Q: What does PBEsol (partly with r²SCAN force constants) + T-matrix give for Cr on Si's site in 3C-SiC (space group F-43m) (neutral, 2 unpaired electrons) (remark: not checked against measurements; leaves out scattering by the defect's spin or reorientation; from a small supercell, whose images affect the defect strongly)?
A: The lowest-lying phonon scattering resonance frequency, phase-shift derived, sharp or broad is 6.6 THz.

Q: What does r²SCAN+rVV10 give for a freestanding (110)-oriented cubic fluorite CeO2 (Fm-3m) film 8 cation layers thick (2 HCl adsorbed on each surface per 42 Å² cell) (remark: not checked against measurements; sensitive to the arrangement of H)?
A: The effective coordination number (ECoN) of cation layer 7 from the higher-vacuum-level surface is 7.7 and the effective coordination number (ECoN) of cation layer 8 from the higher-vacuum-level surface is 6.6.